{"formula": "Hf₃ZrSe₈", "case": "2D form, both in-plane lattice constants changed by +2.25%", "xc": "r2SCAN meta-GGA", "strain-induced change in total energy [meV per atom]": 10.79, "average in-plane stress (tensile positive) [N/m]": 1.835}
{"formula": "HfMo₂N₃", "sg": "P-6m2", "case": "+1.2% isotropic strain within the (0001) plane", "xc": "PET-MAD-S 1.6 (machine-learned potential)", "strain-induced change in total energy [meV per atom]": 4.053, "average of the two in-plane principal stresses (tension taken as positive) [GPa]": 4.983}
{"formula": "GeSi₃", "sg": "P3m1", "case": "+2.4% biaxial (0001) strain at constant perpendicular cell length", "xc": "PET-OMat-S (machine-learned potential)", "strain-induced change in total energy [meV per atom]": 14.60, "average of the two in-plane principal stresses (tension taken as positive) [GPa]": 4.453}
{"formula": "CdHgZnS3", "sg": "P3m1", "case": "-3.6% biaxial strain in the (0001) plane", "xc": "SevenNet-0 (machine-learned potential)", "strain-induced change in total energy [meV per atom]": 19.09, "average of the two in-plane principal stresses (tension taken as positive) [GPa]": -3.575}
{"formula": "Ge₅SiP₆", "sg": "Cm", "case": "+2.4% [100] uniaxial strain, lateral dimensions fixed", "xc": "PET-OMAD-S+D3(BJ) (machine-learned potential)", "strain-induced change in total energy [meV per atom]": 2.376, "uniaxial stress (tension positive) [GPa]": 1.692}
{"formula": "Sn₃SiC₄", "sg": "P-43m", "case": "+2.4% isotropic strain within the (001) plane", "xc": "DFT (PBE)", "strain-induced change in total energy [meV per atom]": 12.41, "average of the two in-plane principal stresses (tension taken as positive) [GPa]": 5.448}
{"formula": "Cd₂SeSO₈", "sg": "Pm", "case": "+2% biaxial (001) strain at constant perpendicular cell length", "xc": "DFT (PBE)", "strain-induced change in total energy [meV per atom]": 3.470, "average of the two in-plane principal stresses (tension taken as positive) [GPa]": 2.359}
{"formula": "C3Si2", "sg": "R3m", "case": "+0.5% biaxial strain in the (0001) plane", "xc": "DFT (PBEsol)", "strain-induced change in total energy [meV per atom]": 0.857, "average of the two in-plane principal stresses (tension taken as positive) [GPa]": 2.827}
{"formula": "Mg₆CdZnSe₈", "sg": "Cmmm", "case": "-1% isotropic strain within the (100) plane", "xc": "CHGNet 0.3.0 (machine-learned potential)", "strain-induced change in total energy [meV per atom]": 1.100, "average of the two in-plane principal stresses (tension taken as positive) [GPa]": -0.831}
{"formula": "SnPbGe₂", "sg": "P-4m2", "case": "-1.5% biaxial (110) strain at constant perpendicular cell length", "xc": "MACE-MPA-0 (machine-learned potential)", "strain-induced change in total energy [meV per atom]": 3.580, "average of the two in-plane principal stresses (tension taken as positive) [GPa]": -1.343}
{"formula": "MgZn₃O₄", "sg": "Cm", "case": "uniaxially strained by +3% along [001]", "xc": "SevenNet-0 (machine-learned potential)", "strain-induced change in total energy [meV per atom]": 3.947, "uniaxial stress (tension positive) [GPa]": 3.501}
{"formula": "Pt₅Rh₃", "sg": "I4/mmm", "case": "+1% biaxial (001) strain at constant perpendicular cell length", "xc": "PET-OMat-S (machine-learned potential)", "strain-induced change in total energy [meV per atom]": 4.557, "average of the two in-plane principal stresses (tension taken as positive) [GPa]": 4.751}
{"formula": "In2GaAlO6", "sg": "P-6m2", "case": "+3% uniaxial strain along [0001], other dimensions held", "xc": "MACE-MPA-0 (machine-learned potential)", "strain-induced change in total energy [meV per atom]": 8.408, "uniaxial stress (tension positive) [GPa]": 7.447}
{"formula": "Na₆S₅O", "sg": "P31m", "case": "-0.5% isotropic strain within the (0001) plane", "xc": "CHGNet 0.3.0 (machine-learned potential)", "remark": "doubtful: it relaxed to a cell whose proportions differ from the given one's by over 8%", "strain-induced change in total energy [meV per atom]": 0.110, "average of the two in-plane principal stresses (tension taken as positive) [GPa]": -0.172}
{"formula": "Sn₄Ge₂SeTe₅", "sg": "P3m1", "case": "-3% isotropic strain within the (0001) plane", "xc": "DFT (PBE)", "strain-induced change in total energy [meV per atom]": 12.53, "average of the two in-plane principal stresses (tension taken as positive) [GPa]": -2.175}
{"formula": "4H-SiC", "sg": "P63mc", "case": "+2.4% uniaxial strain along [1-100]", "xc": "PBE+D3", "strain-induced change in total energy [meV per atom]": 8.749, "uniaxial stress (tension positive) [GPa]": 11.16}
{"formula": "In₄GaAlSb₆", "sg": "Cm", "case": "+3% [100] uniaxial strain, lateral dimensions fixed", "xc": "PET-OMat-S+D3(BJ) (machine-learned potential)", "strain-induced change in total energy [meV per atom]": 5.651, "uniaxial stress (tension positive) [GPa]": 1.799}
{"formula": "Cd₂SnMgO₄", "sg": "Pmm2", "case": "+0.8% isotropic strain within the (001) plane", "xc": "DFT (PBE)", "strain-induced change in total energy [meV per atom]": 0.571, "average of the two in-plane principal stresses (tension taken as positive) [GPa]": 0.717}
{"formula": "RuCoAl", "sg": "Cmcm", "case": "+3% isotropic strain within the (001) plane", "xc": "SevenNet-0 (machine-learned potential)", "strain-induced change in total energy [meV per atom]": 17.90, "average of the two in-plane principal stresses (tension taken as positive) [GPa]": 6.959}
{"formula": "Bi₂O₂Se", "sg": "I4/mmm", "case": "uniaxially strained by -0.8% along [001]", "xc": "PBEsol+D3(BJ)", "strain-induced change in total energy [meV per atom]": 0.422, "uniaxial stress (tension positive) [GPa]": -0.948}
{"formula": "Fe", "sg": "I4/mmm", "case": "-0.5% biaxial strain in the (001) plane", "xc": "MEAM (force field)", "strain-induced change in total energy [meV per atom]": 1.135, "average of the two in-plane principal stresses (tension taken as positive) [GPa]": -2.821}
{"formula": "WMoO₆", "sg": "P4mm", "case": "-1% isotropic strain within the (001) plane", "xc": "DFT-LDA", "strain-induced change in total energy [meV per atom]": 3.883, "average of the two in-plane principal stresses (tension taken as positive) [GPa]": -4.501}
{"formula": "ScInGaAlS₆", "sg": "R3", "case": "-1.5% isotropic strain within the (11-20) plane", "xc": "DFT (PBE)", "strain-induced change in total energy [meV per atom]": 3.891, "average of the two in-plane principal stresses (tension taken as positive) [GPa]": -2.005}
{"formula": "Ti3NbN4", "sg": "R-3m", "case": "+3% biaxial strain in the (0001) plane", "xc": "PET-OMat-S (machine-learned potential)", "strain-induced change in total energy [meV per atom]": 21.36, "average of the two in-plane principal stresses (tension taken as positive) [GPa]": 11.39}
{"formula": "In₃GaN₄", "sg": "Pm", "case": "-0.75% isotropic strain within the (001) plane", "xc": "CHGNet 0.3.0+D3(BJ) (machine-learned potential)", "strain-induced change in total energy [meV per atom]": 0.755, "average of the two in-plane principal stresses (tension taken as positive) [GPa]": -1.111}
{"formula": "WSeTe", "case": "sheet, +2% biaxial strain in its plane", "xc": "Stillinger-Weber (force field)", "strain-induced change in total energy [meV per atom]": 10.23, "average in-plane stress (tensile positive) [N/m]": 2.336}
{"formula": "SnGeO₄", "sg": "P2₁/c", "case": "+1.6% biaxial (001) strain at constant perpendicular cell length", "xc": "PET-MAD-S 1.6 (machine-learned potential)", "strain-induced change in total energy [meV per atom]": 8.821, "average of the two in-plane principal stresses (tension taken as positive) [GPa]": 8.644}
{"formula": "GaAlO₃", "sg": "R3c", "case": "-3% [0001] uniaxial strain, lateral dimensions fixed", "xc": "DFT (PBEsol)", "strain-induced change in total energy [meV per atom]": 10.79, "uniaxial stress (tension positive) [GPa]": -12.20}
{"formula": "CuInSn₂P₄", "sg": "I-4", "case": "uniaxially strained by -1.2% along [001]", "xc": "DFT (PBE)", "strain-induced change in total energy [meV per atom]": 0.746, "uniaxial stress (tension positive) [GPa]": -0.788}
{"formula": "AgAl", "sg": "Pm", "case": "+1.5% isotropic strain within the (001) plane", "xc": "PET-OMAD-S (machine-learned potential)", "strain-induced change in total energy [meV per atom]": 2.872, "average of the two in-plane principal stresses (tension taken as positive) [GPa]": 1.804}
{"formula": "Co₉Ag₂Cu", "sg": "Pm", "case": "applied [100]–[010] shear of +3%", "xc": "PET-OMat-S (machine-learned potential)", "strain-induced change in total energy [meV per atom]": 2.162, "shear stress [GPa]": 1.900}
{"formula": "D022 TaAl3", "sg": "I4/mmm", "case": "-2% uniaxial strain along [110]", "xc": "PET-OMat-S (machine-learned potential)", "strain-induced change in total energy [meV per atom]": 5.663, "uniaxial stress (tension positive) [GPa]": -5.809}